compound & case & theory & remark & result \\
\hline
Al(N,N'-diisopropylacetamidinate)Cl2* → AlCl2* + N,N'-diisopropylacetamidinate* on Al-terminated NiAl(100) & iPr-amd: N,N'-diisopropylacetamidinate & rev-vdW-DF2 & this method puts whole depositions too far uphill & reaction energy (each species adsorbed separately) -0.14 eV \\
reaction Al(C2H5)2(EtCp)* → Al(C2H5)(EtCp)* + C2H5* on Al/Ru-terminated RuAl(110) & - & optB88-vdW//rev-vdW-DF2 & this method puts whole depositions too far uphill; an adsorbate's ring lies on the surface, and has nearly left its metal & reaction energy (each species adsorbed separately) -0.12 eV \\
loss of N(CH$_{3}$)$_{2}$ from adsorbed Al(N(CH$_{3}$)$_{2}$)(CH$_{3}$), giving Al(CH$_{3}$)* + N(CH$_{3}$)$_{2}$* on Al-terminated D023-ZrAl$_{3}$(110) & - & rev-vdW-DF2 & this method puts whole depositions too far uphill & reaction energy (each species adsorbed separately) -0.07 eV \\
CFO* dissociation to CO* + F* at the (100) surface of rhodium & - & r²SCAN+rVV10//rev-vdW-DF2 & not checked against measurements & reaction energy (each species adsorbed separately) -0.80 eV \\
reaction Cu(hfac)2* → Cu(hfac)* + hfac* on Al/Cu-terminated θ-CuAl2(101) & hfac: hexafluoroacetylacetonate & r²SCAN+rVV10//rev-vdW-DF2 & this method puts whole depositions too far uphill; a bond is so stretched that an adsorbate may be little more than its pieces; the surface itself rearranges & reaction energy (each species adsorbed separately) -1.68 eV \\
Ge(111), with one Br on each top Ge atom & etch step (*Ge)3GeBr + HF(g) → (*Ge)2GeBrF + *GeH (HF breaking the Ge-Ge back bond), 1.25 nm² cell & rev-vdW-DF2//r²SCAN+rVV10 & not checked against measurements; other bonds change too; the product probably lies well above its usual form & reaction energy (from the separated reactants to the product) 1.53 eV \\
HCOOH* → CHOH* + O* on Cp-precovered Ru(0001) (1.9 Cp/nm²) & in-plane cell area 1.59 nm² & rev-vdW-DF2 & not checked against measurements; an adsorbed state may be short-lived & reaction energy (each species adsorbed separately) -0.60 eV \\
dissociation of adsorbed H$_{2}$ into 2 adsorbed H atoms on Ir(211) at an O precoverage of 9.1 nm⁻² & in-plane cell area 1.09 nm² & RPBE//rev-vdW-DF2 & not checked against measurements; a pose with a barely broken bond is lower; an adsorbed state may be short-lived; the layer rearranges into a lower form than its reference; the layer has a lower arrangement that the search missed; the search may have missed a lower arrangement of the layer & reaction energy (each species adsorbed separately) -0.49 eV \\
fluorinated β-Ga2O3(010), with 11.6 F per nm² & ligand transfer F* + TiCl4 → Cl* + TiFCl3, which hands Cl to a top Ga atom (originally bonded to 3 F and 2 O; already with 2 Cl in place of as many F), 1.37 nm² cell & ωB97M-V//r²SCAN+rVV10 & not checked against measurements; the ligand ends on another atom; the surface is metastable, as it has a lower form & reaction energy (from the separated reactants to the separated products) -0.62 eV \\
otherwise clean InN(11-20) & reaction H* + H* → H2(g) (recombinative desorption) at two bonded surface atoms (In-H and N-H), 1.40 nm² cell & HSE06-D3(BJ)//r²SCAN+rVV10 & not checked against measurements & reaction energy (to the separated products) 1.52 eV; reaction energy (to the adsorbed products, before desorption) 1.37 eV; desorption energy of the gaseous product 0.15 eV \\
ZnSnO$_{3}$ glass & reaction Sn-O + HF → Sn-F + H-O of one molecule with one Sn-O bond, for cleavage of one typical Sn–O bond of length 1.96 Å, Sn center bound to 5 O, departing O bound to 1 Sn and 2 Zn, angles at O of 110° and 112° to the bond & rev-vdW-DF2 on r²SCAN+rVV10 geometries & the same calculation in r2SCAN+rVV10 missed its lab check on reaction energies; a learned potential made the glass; other bonds change too; the search is unsure in glasses with a metal; the molecule falls apart with no barrier; the attacked bond doesn't fully break; includes a lasting rearrangement of the glass & reaction energy (from the free gas and the empty glass, negative if favourable) -0.45 eV \\
the reaction SiH2I* → SiH2* + I* on Si-terminated HfSi(210) (axes b < c < a) & - & rev-vdW-DF2 & not checked against measurements & reaction energy (each species adsorbed separately) -0.23 eV \\